Computed values

1. Ga5 Sr2 Zn1 (Cmcm): DFT (r2SCAN) unscreened Drude plasma energy 3.43 eV, minimum principal-axis bare plasma energy ħω_p,min 2.79 eV, lowest plasmon excitation energy 12.28 eV, total solar absorptance of an opaque surface 43 %, VLT (10 nm film) 18 %, width of the hyperbolic frequency range 0.00 eV